Simulation summary

| Formula | System | Theory | Remark | Result |
|---|---|---|---|---|
| underdense amorphous InGaZnO4 of density 5.24 g/cm³ | In atom (bonded to 6 O; 3.68 Å from the defect) at interstitial H (charge -1; as H on metal; nearest metals In at 1.8 Å, Zn at 2.0 Å, Zn at 2.4 Å, Zn at 2.5 Å and In at 3.2 Å) | LAK on r2SCAN geometries | such values missed their lab check, which had only other elements; a learned potential made the glass; usually not the lowest form at this charge | quadrupole coupling C_Q of ¹¹⁵In -151 MHz |
| amorphous In-Ga mixed oxide with a molar In-to-Ga ratio of 3:1 | In atom (bonded to 5 O; 3.72 Å from the defect) at an O vacancy holding two H (charge +2; as one H on metal and a hydroxyl; the missing O was bonded to 3 In; nearest metals In at 1.8 Å, In at 2.2 Å, In at 2.3 Å, In at 3.7 Å and In at 3.7 Å) | HSE06 on r2SCAN geometries | such values missed their lab check, which had only other elements; a learned potential made the glass | quadrupole coupling C_Q of ¹¹⁵In 138 MHz |
| In-Ga-Zn oxide (amorphous, 10:1:1 metal atomic ratio) | In atom (bonded to 5 O at 2.08 to 2.27 Å), defect-free, melt-quenched sample 2 | HSE06 on r2SCAN geometries | such values missed their lab check, which had only other elements; a learned potential made the glass | quadrupole coupling C_Q of ¹¹⁵In 120 MHz |
| a-In2O3 | In atom (bonded to 6 O at 2.11 to 2.31 Å) (the 3rd highest in coupling of 3 such), defect-free, melt-quenched sample 3 | r²SCAN | such values missed their lab check, which had only other elements; a learned potential made the glass | quadrupole coupling C_Q of ¹¹⁵In -130 MHz; field-gradient asymmetry η 0.35 |
| amorphous In-Ga-Zn oxide (In:Ga:Zn = 2:1:2) | In atom (bonded to 6 O; 2.77 Å from the defect) at interstitial H (charge -1; as a hydroxyl; nearest metals In at 2.6 Å, Zn at 2.7 Å, In at 2.7 Å, In at 2.7 Å and In at 2.8 Å) | HSE06 on r2SCAN geometries | such values missed their lab check, which had only other elements; a learned potential made the glass; it may ionize in a larger cell; metals trap two of the electrons, and in HSE06 such forms are almost never as stable as charge +1; includes a lasting rearrangement of the glass | quadrupole coupling C_Q of ¹¹⁵In -214 MHz |
| amorphous In-Ga-Zn oxide (In:Ga:Zn = 2:2:1) | In atom (bonded to 5 O at 2.09 to 2.27 Å), defect-free, quenched sample 6 | LAK on r2SCAN geometries | such values missed their lab check, which had only other elements; a learned potential made the glass | quadrupole coupling C_Q of ¹¹⁵In 167 MHz |